compound; case; theory; remark; result
vapor-phase conversion of NbBr5 and SiH(CH3)3 into NbHBr4 and SiBr(CH3)3 by exchange of ligands; -; transition-state theory with Eckart tunneling on r2SCAN-D4//ωB97X-D3(BJ); not checked against measurements; "log₁₀ of the second-order rate constant (cm³ molecule⁻¹ s⁻¹) in the infinite-pressure limit at 100 °C -21.8; log₁₀ of the second-order rate constant (cm³ molecule⁻¹ s⁻¹) in the infinite-pressure limit at 200 °C -20.4; log₁₀ of the second-order rate constant (cm³ molecule⁻¹ s⁻¹) in the infinite-pressure limit at 300 °C -19.5; log₁₀ of the second-order rate constant (cm³ molecule⁻¹ s⁻¹) in the infinite-pressure limit at 400 °C -18.8"
hydroxylated β-Ga2O3(010) surface (5.8 terminal OH nm⁻², 5.8 bridging OH nm⁻²); reaction O-H* + Sn(OMe)4 → O-Sn(OMe)3* + MeOH (first ligand exchange), 1.37 nm² cell; RPBE//r2SCAN+rVV10; "r2SCAN+rVV10 missed its lab check on barriers; a higher saddle may lie on the way"; "energy of the transition state above the separated reactants -0.07 eV; energy barrier of the reverse surface reaction, from adsorbed products 0.05 eV"